First-principles data

PET-OMat-S (machine-learned potential) gives monoclinic Al<sub>2</sub>SbBi in Pm (Pm configuration, 44% heteroatomic pairs) a formation energy per atom of -0.02 eV atom⁻¹. r²SCAN predicts that orthorhombic TaTi<sub>2</sub>NbO<sub>8</sub> in Pmmm has a formation energy per atom of -3.12 eV atom⁻¹. GGA-PBE gives monoclinic LaYTa<sub>2</sub>O<sub>8</sub> in C2 (remark: doubtful: it includes the strain energy of another functional's geometry) a formation energy per atom of -3.25 eV atom⁻¹. PBE+D3(BJ) gives monoclinic SnPtTe<sub>4</sub> in P2/m a formation energy per atom of -0.27 eV atom⁻¹. GGA-PBE predicts that tetragonal Cd<sub>3</sub>STe<sub>2</sub> in I4/mmm has a formation energy per atom of -0.32 eV atom⁻¹. MACE-MPA-0 (machine-learned potential) gives tetragonal BaHf<sub>3</sub>O<sub>6</sub> in P4/mmm a formation energy per atom of -2.90 eV atom⁻¹. GGA-PBEsol predicts that monoclinic ScGaAl<sub>2</sub>N<sub>4</sub> in Pm has a formation energy per atom of -1.30 eV atom⁻¹. rev-vdW-DF2 predicts that ZrSi7C4Ge4 in P3m1 has a formation energy per atom of 0.12 eV atom⁻¹. GGA-PBE gives hexagonal Ti<sub>6</sub>GaPb in P-6m2 a formation energy per atom of -0.17 eV atom⁻¹. GGA-PBEsol predicts that tetragonal HfZr<sub>2</sub>VO<sub>8</sub> in P-4m2 has a formation energy per atom of -3.19 eV atom⁻¹. MACE-MPA-0 (machine-learned potential) gives monoclinic Al<sub>2</sub>YLuO<sub>6</sub> in Pm a formation energy per atom of -3.40 eV atom⁻¹. SevenNet-0 (machine-learned potential) gives tetragonal RuNiAl<sub>2</sub> in P4/mmm a formation energy per atom of -0.73 eV atom⁻¹. GGA-PBEsol gives monoclinic Na<sub>2</sub>SnCSiO<sub>7</sub> in P2<sub>1</sub>/m a formation energy per atom of -2.05 eV atom⁻¹. GGA-PBEsol gives orthorhombic KBiS<sub>2</sub> in Imma a formation energy per atom of -0.71 eV atom⁻¹. GGA-PBE predicts that rhombohedral Zn<sub>2</sub>SnGeO<sub>6</sub> in R3 has a formation energy per atom of -1.47 eV atom⁻¹. r²SCAN predicts that cubic CrFeCoCu in F-43m (remark: doubtful: it includes the strain energy of another functional's geometry) has a formation energy per atom of 0.27 eV atom⁻¹. MACE-MPA-0 (machine-learned potential) predicts that orthorhombic TaCoNi<sub>2</sub>Al<sub>2</sub> in Amm2 (remark: doubtful: it relaxed to a cell whose proportions differ from the given one's by over 8%) has a formation energy per atom of -0.42 eV atom⁻¹. GGA-PBE gives α-quartz SiO<sub>2</sub> a formation energy per atom of -2.80 eV atom⁻¹. In experiments on it, the formation enthalpy is -910.86 kJ/mol (low quartz, 298.15 K, fluorine combustion calorimetry). LDA predicts that monoclinic Zn<sub>2</sub>GaAl<sub>3</sub>O<sub>8</sub> in Cm has a formation energy per atom of -2.66 eV atom⁻¹. SevenNet-l3i5 (machine-learned potential) gives SrCaPb2S6 in I-42m a formation energy per atom of -0.82 eV atom⁻¹. SevenNet-l3i5 (machine-learned potential) gives SrPbRu2O6 in Pmn21 a formation energy per atom of -1.35 eV atom⁻¹. PET-OMAD-S (machine-learned potential) gives hexagonal CaY<sub>6</sub>Li in P-6m2 a formation energy per atom of 0.15 eV atom⁻¹. GGA-PBE gives hexagonal SrTiN<sub>2</sub> in P-6m2 a formation energy per atom of -0.37 eV atom⁻¹. PET-OMat-S (machine-learned potential) gives tetragonal CsLu<sub>2</sub>CAs in P4mm a formation energy per atom of -0.40 eV atom⁻¹.